{"formula": "a-HfO2 (6.7 F/nm²)", "case": "F atom (bonded to Cl; F-Cl 1.70 Å) of intact adsorbed ClF3, surface concentration Γ = 0.84 nm⁻²", "xc": "PBEsol ΔSCF on r2SCAN+rVV10 geometries", "remark": "its lab check passed, but had no case like this; one small patch, and a learned potential made the glass; the surface is metastable, as it has a lower form; partly dissociated, with a bond stretched by over 18%; at best metastable, as a reacted form is lower; less sure, as electrons probably drifted into a level that the hole pulls down", "core-level F 1s binding energy (from the vacuum level of the adsorbate-free surface, calibrated to one measured line) [eV]": 690.45}